Calculated properties

According to r2SCAN meta-GGA, triclinic ordered Ba0.5Sr0.5O2 (space group P-1) has a density of 5.09 g/cm3 and an E_coh of 4.60 eV per atom. According to r²SCAN+rVV10, trigonal Ni4 Sb3 Te6 Y7 (space group P31m) has an incompressibility of 52 GPa. At the r2SCAN meta-GGA level, hexagonal scandium rhodium telluride (ScRhTe) (space group P63mc) shows a theoretical energy gap of 0.00 eV. At the r2SCAN meta-GGA level, the (211) surface plane of cubic intermetallic MnGa4 (space group Im-3m) shows a surface formation energy of 1.23 J m⁻². According to r2SCAN meta-GGA, orthorhombic Co8 Li3 Si8 Ta5 Ti3 (space group Amm2) has a theoretical energy gap of 1.30 eV. According to DFT (PBEsol), orthorhombic C1 La3 Te1 (space group Pnma) has an average volume per atom of 26.2 Å^3/atom. According to r2SCAN meta-GGA, hexagonal barium iron nitride (Ba3FeN3) (space group P63/m) has a density of 5.36 g/cm3 and a decomposition energy ΔEd (compound minus competing phases) of -56 meV/atom. According to HSE06 hybrid DFT, BaPbS2 (space group C2/c) has a theoretical min. direct gap of 2.40 eV. At the r2SCAN meta-GGA level, the (201) surface plane of orthorhombic intermetallic Zr2VAl3 (space group Cmcm) shows a work function of 4.08 eV. At the the study of adsorption in HSE06 (starting from r²SCAN's structures) level, the (100) surface of Bi2SbO6 (space group C2/c) (slab: large) shows an adsorption energy E_ads of OH calculated with the HSE06 hybrid functional of 2.39 eV. At the HSE06 hybrid DFT level, anti-Ruddlesden-Popper Ca4Sb2O shows a theoretical energy gap of 1.54 eV. According to r2SCAN meta-GGA, orthorhombic actinium copper silicide (Ac3Cu4Si4) (space group Immm) has a shear modulus of 53 GPa and an E of 133 GPa. At the r²SCAN+rVV10 level, Na2SbOF5 (space group Pmn21) shows a shear modulus of 12 GPa and an E of 34 GPa. At the r²SCAN+D4 level, GeSe (space group Pca21) shows a theoretical energy gap of 0.82 eV. Experiment gives GeSe (orthorhombic, Pnma) a band gap of 1.16 eV. According to r2SCAN meta-GGA, Zr5Ge3Te (space group Pc) (no spin) has a density of 7.24 g/cm3, an E_coh of 5.61 eV per atom and a DOS at the Fermi level of 0.323 per eV per atom. At the r²SCAN+rVV10 level, monoclinic calcium pyroarsenate (space group C2) shows a formation enthalpy of -2.31 eV per atom.